First-principles data

Task: estimate the RPBE//r²SCAN+rVV10 result for the etch step *MoCl + *Cl → MoCl2(g) (the Mo is an adatom, and takes Cl from the terrace) on Mo(110) with 3.6 Cl per nm² on its terrace (1.12 nm² cell) (remark: not checked against measurements).
Answer: reaction energy (to the adsorbed products, before desorption) -0.34 eV

Q: What does PBEsol on rescaled r²SCAN geometries (VASP) give for Ga substituting for Ag at the (111) coherent twin boundary in Ag (silver) in Fm-3m (remark: not checked against measurements)?
A: The segregation energy (on the site nearest the fault plane, negative if bound) is -0.026 eV.

Q: What does ωB97X-D3(BJ) give for the gas-phase formation of SiBr₃NHN(CH₃)₂ and HBr from SiBr₄ and (CH₃)₂NNH₂ by protonolysis?
A: The reaction entropy at 298 K and 1 bar is -13.9 J/(mol K) and the zero-point contribution to the reaction enthalpy is -13.5 kJ/mol.

Task: estimate the r²SCAN on HSE06 geometries result for S on O's site next to a vacancy of Hf in monoclinic HfO2 in P21/c (charge -1, spin 1/2, on the O site with 3 Hf at a mean 2.08 Å, about C1 symmetry, nucleus: O with 1 S at 1.61 Å and 2 Hf at 2.12 to 2.32 Å, 1.61 Å from the atom with the most spin) (remark: this charge is never the stable one; in a test radical the isotropic part was over 25% off the all-electron value).
Answer: isotropic ¹⁷O hyperfine coupling a -17.5 MHz and axial ¹⁷O hyperfine coupling b (A∥ = a + 2b) -16.5 MHz

Task: estimate the r²SCAN on r²SCAN+rVV10 geometries result for a surface N atom (bonded to 2 Si, and to Al of the adsorbate; 0.2 Å below the adsorbate-free surface's top heavy atom) beside intact adsorbed AlEt3 on pristine β-Si<sub>3</sub>N<sub>4</sub>(0001) (surface coverage 0.67 nm⁻²) (remark: the surface is metastable, as it has a lower form; at best metastable, as a reacted form is lower).
Answer: Bader charge of N (ground state) -2.28 e and Bader charge of N (with the core hole, counting its charge) -1.71 e

Q: What does HSE give for a complex of a substitutional sulfur impurity at the phosphorus site and a gallium vacancy in zinc blende gallium phosphide (charge -1, spin 1/2, about Cs symmetry, nucleus: Ga with 4 P at 2.37 to 2.41 Å, 2.37 Å from the atom with the most spin, mean of 2 alike) (remark: the isotropic part lacks core polarization)?
A: The isotropic ⁶⁹Ga hyperfine coupling a is 23.9 MHz and the axial ⁶⁹Ga hyperfine coupling b (A∥ = a + 2b) is 8.66 MHz.

Task: estimate the r²SCAN on HSE06 geometries result for a substitutional zinc impurity at the hafnium site in ordered Hf<sub>0.5</sub>Zr<sub>0.5</sub>O<sub>2</sub> in Pc (polar orthorhombic phase, Hf and Zr in alternate (001) planes, charge -1, spin 1/2, about C1 symmetry, nucleus: O with 1 Zn at 2.09 Å, 1 Hf at 2.26 Å and 1 Zr at 2.28 Å, with the most spin) (remark: this charge is never the stable one).
Answer: quadrupole coupling eQVzz/h of ¹⁷O -12.4 MHz and net spin on the atom (in its Voronoi cell) 0.763 electrons

Q: What does HSE06 on r²SCAN geometries give for an O atom (bonded to 3 Ga; 2.57 Å from the defect) at an O vacancy holding two H (charge 0; as two H on metals; the missing O was bonded to 3 Ga; nearest metals Ga at 1.8 Å, Ga at 1.9 Å, Ga at 2.0 Å, Ga at 2.8 Å and Ga at 3.2 Å) in amorphous Ga<sub>2</sub>O<sub>3</sub> (a-Ga<sub>2</sub>O<sub>3</sub>) (remark: such values missed their lab check; a learned potential made the glass)?
A: The quadrupole coupling C_Q of ¹⁷O is 3.39 MHz.

Q: What does LC-ωPBE-D3(BJ)/SMD//B3LYP-D4 give for the cleavage of the Si–Si bond in the Si cluster model SiH<sub>2</sub>(SiH<sub>3</sub>)-SiH<sub>3</sub> by aqueous F⁻ (2 extra explicit H2O, [etchant] = 1 M, associative pathway) (remark: this method missed its lab check; rough, as its top isn't a saddle)?
A: The Gibbs energy barrier at 25 °C (largest rise from the reactants or any minimum reached first) is 106.6 kJ/mol and the log10 of the Eyring rate per bond in s⁻¹ (25 °C, 1 mol/L of etchant) is -5.9.

Task: estimate the r²SCAN result for the 20 non-hydroxyl O atoms (those within 4 Å of the defect) at an O vacancy holding two H (charge +2; as one H on metal and a hydroxyl; the missing O was bonded to 2 In and 2 Zn; nearest metals Zn at 1.9 Å, In at 2.2 Å, In at 2.5 Å, Zn at 2.6 Å and Ga at 3.3 Å) in a-In–Ga–Zn–O with cation ratio In:Ga:Zn = 1:1:2 (remark: not checked against measurements; a learned potential made the glass; without the cell's charged background, about 0.2 eV higher per unit of positive charge).
Answer: mean initial-state O 1s binding-energy shift (relative to the same atoms without the defect) 0.18 eV

Q: What does rev-vdW-DF2 give for the reaction Si3H8* → SiH3SiH2* + SiH3* on Si-terminated Mo3Si(110) precovered with 3.7 N(CH3)2 per nm² (1.35 nm² cell) (remark: not checked against measurements; the layer rearranges into a higher form than its reference, and a lower one may exist; an adsorbate has partly split; the search may have missed a lower arrangement of the layer)?
A: The reaction energy (each species adsorbed separately) is -0.76 eV.

Q: What does B2GP-PLYP-D3(BJ)//ωB97X-D3(BJ) give for gaseous Mo(CO)5(PH3) (name: pentacarbonyl(phosphine)molybdenum) (remark: not checked against measurements)?
A: The adiabatic electron affinity (the anion is in loosely held pieces) is 0.47 eV and the anion vertical detachment energy (the anion is in loosely held pieces) is 1.99 eV.

Q: What does r²SCAN give for the (111) face of CdS (cadmium sulphide) in F-43m (20.4 Å thick slab, stepped cut, 8.31 × 8.31 Å surface cell, γ = 60°, S atom 0.90 Å below the topmost atom on one of the two faces) (remark: may depend on the slab's thickness)?
A: The Bader charge is -0.86 e and the shortest S-Cd distance is 2.474 Å.

Task: estimate the r²SCAN+rVV10//rev-vdW-DF2 result for the reaction Ti(cyclo[CCHCHCHCH])(CH3)2(Cp)* → Ti(CH3)2(Cp)* + cyclo[CCHCHCHCH]* on Si/Ti-terminated Ti5Si3(0001) (remark: the same calculation in rev-vdW-DF2 missed its lab check; run without spin, with rev-vdW-DF2's change with spin added; the program warned about an electronic state; an adsorbate's ring lies on the surface, and has nearly left its metal).
Answer: activation barrier from the adsorbed reactant 1.31 eV

Q: What does HSE give for an O atom (bonded to 1 H at 0.98 Å, 1 Zr at 2.25 Å and 2 Hf at 2.27 Å; bonded to the added H; 4.4 Å into the amorphous Hf0.5Zr0.5O2 from the SiO2/Hf0.5Zr0.5O2 interface nearest the channel's upper face) at interstitial H (charge +1; 4.9 Å into the amorphous Hf0.5Zr0.5O2 from the SiO2/Hf0.5Zr0.5O2 interface nearest the channel's upper face) in a stack of Hf<sub>0.5</sub>Zr<sub>0.5</sub>O<sub>2</sub>/SiO<sub>2</sub> bilayer on (001) silicon (remark: one small model of the interface)?
A: The intrinsic-atomic-orbital (IAO) charge of O (ground state) is -0.77 e.

Q: What does r²SCAN with HSE06 band edges give for a substitutional calcium impurity at the aluminum site in ordered Ga<sub>0.25</sub>Al<sub>0.75</sub>P in P-43m (ordered alloy, chemical potentials referenced to the elemental phases) (remark: not converged with the cell's size; not checked against measurements)?
A: The formation energy with Fermi level in mid gap is 1.18 eV and the most stable charge with Fermi level in mid gap is -1 e.

Task: estimate the RPBE result for an ordered alloy with Sb substituting for 1 of 8 P atoms in InP (indium phosphide) in F-43m (neutral In<sub>8</sub>P<sub>7</sub>Sb supercell, space group F-43m, uniaxial tension along [111], all other stress components relaxed).
Answer: true tensile stress (at 1% tensile strain) 0.86 GPa, true tensile stress (at 2.5% tensile strain) 2.16 GPa, true tensile stress (at 5% tensile strain) 4.15 GPa, true tensile stress (at 7.5% tensile strain) 5.89 GPa, true tensile stress (at 10% tensile strain) 7.23 GPa and true tensile stress (at 12.5% tensile strain) 8.07 GPa

Q: What does one-shot HSE06 on r²SCAN+rVV10 orbitals and geometries give for the 6-cation-layer rutile (P42/mnm) TiO<sub>2</sub>(110) slab in vacuum (2×1 cell, bare, doped with 1 N for O and 1 F for O per 38 Å² cell, dopants in the outermost cation layer) (remark: the same calculation in r2SCAN+rVV10 missed its lab check)?
A: The segregation energy from the film's middle (negative if favorable) is -0.369 eV per N.

Q: What does ωB97M-V/SMD//B3LYP-D4 give for the Si–Ge oxidation reaction between HO<sub>2</sub>⁻ and the Si(GeH<sub>3</sub>)(OH)<sub>2</sub>–GeH<sub>3</sub> molecular cluster model of SiGe in aqueous solution (etchant 1 mol dm⁻³, 1 additional explicit solvent water, stepwise oxidation) (remark: this method missed its lab check; with so few waters the barrier may be far off; ωB97M-V's barriers for Ge and SiGe are far above those from measured etch rates)?
A: The gas-phase electronic part of the Gibbs energy barrier at 25 °C is 3.8 kJ/mol, the continuum solvation part of the Gibbs energy barrier at 25 °C is 22.0 kJ/mol, the zero-point part of the Gibbs energy barrier at 25 °C is -0.7 kJ/mol, the thermal enthalpy part of the Gibbs energy barrier at 25 °C is -3.4 kJ/mol and the entropic (-TΔS) part of the Gibbs energy barrier at 25 °C is 7.8 kJ/mol.

Task: estimate the HSE06 on r²SCAN geometries result for a Zn atom (bonded to 4 O; 2.89 Å from the defect) at an O vacancy holding one H (charge +1; as H on metal; the missing O was bonded to 3 In and 1 Zn; nearest metals In at 2.1 Å, In at 2.2 Å, Zn at 2.6 Å, In at 2.7 Å and Zn at 2.9 Å) in amorphous In-Ga-Zn oxide (In:Ga:Zn = 3:1:1) (remark: such values missed their lab check; a learned potential made the glass; the sign means little, as η is near 1).
Answer: quadrupole coupling C_Q of ⁶⁷Zn 20.9 MHz

Task: estimate the HSE result for a complex of a substitutional tellurium impurity at the arsenic site and a gallium vacancy in ZB gallium arsenide (charge -1, spin 1/2, about Cs symmetry, nucleus: Te with 3 Ga at 2.63 to 2.65 Å, part of the defect, 3.71 Å from the atom with the most spin) (remark: sensitive to the k-mesh; rough, as it's sensitive to the k-mesh; the isotropic part lacks core polarization; in a test radical the isotropic part was over 25% off the all-electron value).
Answer: principal ¹²⁵Te hyperfine value (smallest in size) 6.88 MHz, principal ¹²⁵Te hyperfine value (middle in size) 7.84 MHz and principal ¹²⁵Te hyperfine value (largest in size) -20.3 MHz

Q: What does r²SCAN on r²SCAN+rVV10 geometries give for an O atom (in C5O5W; bonded to C; 5.1 Å above the adsorbate-free surface's top heavy atom) of reacted W(CO)6 (split into C5O5W (on Ge) and CO (on Ge)) on Ge(100)-p(2×2) (clean, buckled dimers) (surface coverage 0.78 nm⁻²) (remark: other products may be lower; less sure, as electrons probably drifted into a level that the hole pulls down)?
A: The Bader charge of O (with the core hole, counting its charge) is -0.68 e and the adsorbate's gain of Bader electrons with the core hole (which overstates the charge transfer) is 0.32.

Q: What does RPBE//rev-vdW-DF2 give for Si3H8 adsorbed on Si-terminated NiSi2(111) precovered with 1.7 PF3 per nm² (1.15 nm² cell) (remark: the same calculation in rev-vdW-DF2 missed its lab check on clean surfaces)?
A: The adsorption energy (negative if bound) is 0.30 eV and the change in adsorption energy from the clean surface (positive if weaker) is 0.01 eV.

Q: What does rev-vdW-DF2//r²SCAN+rVV10 give for the etch step (*Si)2SiCl2 + H(g) → (*Si)SiHCl2 + *Si• (H• breaking the Si-Si back bond; once the site has reacted with 1 Cl2) on Si(111):Cl with one Cl per top Si (cell area 1.15 nm²) (remark: not checked against measurements; an adsorbed atom starts beneath the surface; includes the strain of a crowded layer)?
A: The adsorption energy before reaction (negative if bound) is -0.07 eV.

Task: estimate the LAK on r²SCAN geometries result for an O atom (bonded to 2 In, 1 Ga and 1 Zn; 3.56 Å from the defect) at an O vacancy (charge 0; the missing O was bonded to 1 In and 2 Zn; nearest metals Zn at 1.2 Å, In at 1.8 Å, Zn at 2.5 Å, Zn at 3.3 Å and Zn at 3.3 Å) in a-In–Ga–Zn–O with cation ratio In:Ga:Zn = 2:1:3 (remark: such values missed their lab check; a learned potential made the glass).
Answer: quadrupole coupling C_Q of ¹⁷O 1.80 MHz

Task: estimate the r²SCAN+rVV10 on rescaled rev-vdW-DF2 geometries result for atomic F on the Ru/Si-terminated CsCl-type RuSi(110) surface (most favorable site, 1.4 F atoms nm⁻²) (remark: the same calculation in rev-vdW-DF2 missed its lab check on pure metals).
Answer: adsorption energy (F taken from gaseous HF minus ½ H2, negative if exothermic) -0.99 eV

Task: estimate the HSE result for Y on Al's site next to Zn on Al's site in α-Al2O3 in R-3c (charge 0, spin 1/2, about C1 symmetry, nucleus: O with 3 Al at 1.87 to 1.98 Å, with the most spin).
Answer: net p spin on the atom (in its PAW sphere) 0.569 electrons

Q: What does r²SCAN ΔSCF give for an O atom (neighbours Ga at 2.09 Å (which has 5 O), In at 2.15 Å (5 O), In at 2.18 Å (6 O), In at 2.23 Å (6 O); 2.95 Å from the defect) at interstitial H (charge -1; as H on metal; nearest metals In at 1.9 Å, In at 2.0 Å, Ga at 3.2 Å, Ga at 3.2 Å and In at 3.5 Å) in amorphous ternary oxide containing indium and gallium in a mole ratio of 1 to 2 (remark: not checked against measurements; a learned potential made the glass; usually not the lowest form at this charge; includes a lasting rearrangement of the glass; without the cell's charged background, about 0.2 eV higher per unit of positive charge)?
A: The core-level O 1s binding-energy shift (relative to its element's mean in the defect-free film) is 0.03 eV.

Q: What does HSE06 ΔSCF on r²SCAN geometries give for a complex of a substitutional titanium impurity at the indium site and an indium vacancy in bixbyite indium(III) oxide in Ia-3 (charge -2, on the In site with 6 O at 2.18 Å and the In site with 6 O at 2.13 to 2.23 Å, atom: Ti with 6 O at 1.82 to 2.23 Å, part of the defect) (remark: such values missed their lab check, which had only other elements)?
A: The core-level Ti 2p binding-energy shift (relative to Ti on In's site at charge +1) is -1.37 eV.

Task: estimate the HSE result for interstitial O near the interface of amorphous HfO2 on amorphous InGaZn4O7 (0.5 Å into the amorphous InGaZn4O7 from interface 1, bonded to 2 O at charge +2, bonded to 2 Hf + 1 Zn at charge -2) (remark: one site in one model; a metastable level; includes a wider rearrangement of the stack; the defect moves or rebonds away from this site; this method missed its lab check; includes rebonding).
Answer: vertical level above valence band of amorphous InGaZn4O7 (charge -1 to -2) 3.25 eV, relaxation energy after the vertical transition (charge -1 to -2) 1.55 eV, vertical level above valence band of amorphous InGaZn4O7 (charge -2 to -1) 0.46 eV, relaxation energy after the vertical transition (charge -2 to -1) 1.25 eV and mass-weighted displacement ΔQ between the charge states (-1/-2) 7.2 amu^½ Å

Q: What does B3LYP-D4/C-PCM give for the second transition state in the aqueous oxidation of the Si-Si bond of SiH2(SiH3)-SiH3 (a cluster model of silicon) by H2O2 (4 further explicit waters, etchant at 1 mol/L, multistep oxidation; at this point: Si-O forms, Si-Si breaks and O-O breaks)?
A: The Si-Si distance (bond to the leaving group) is 2.418 Å, the magnitude of the imaginary frequency is 407 cm-1, the Si-O distance (forming bond) is 2.673 Å and the angle between the forming bond and the bond to the leaving group is 43 degrees.

Q: What does r²SCAN give for a substitutional chromium impurity at the silicon site in Si<sub>2</sub>N<sub>2</sub>O (disilicon dinitride oxide) in Cmc2<sub>1</sub> (total spin moment of 3 μB in the -1 charge state and 4 μB in the -2 charge state) (remark: this method missed its lab check)?
A: The transition level above valence band (-1/-2) is 4.64 eV and the transition level below conduction band (-1/-2) is 0.99 eV.